At the PET-OMat-S (machine-learned potential) level, the Bi_Te defect (site 2 of 3) in monoclinic TiPtSTe₃ (Pm, no. 6) (sublattice concentration 1/12) (remark: doubtful: it includes the strain energy of another functional's geometry) shows a substitutional energy of 0.3 eV.

At the GGA-PBE level, the Ge_Ga defect in orthorhombic BaLaGaO₄ (P2₁2₁2₁, no. 19) (sublattice concentration 1/4) shows a substitutional energy of 1.8 eV.

According to MACE-MPA-0 (machine-learned potential), N substituting for S in MnS (R-3m) (1 in 14) has a substitutional energy of 1.5 eV.

At the r²SCAN level, the Sn_Sb defect in CuPt-ordered In₂AsSb (R3m, no. 160) (sublattice concentration 1/7) (remark: doubtful: it includes the strain energy of another functional's geometry) shows a substitutional energy of 1.0 eV.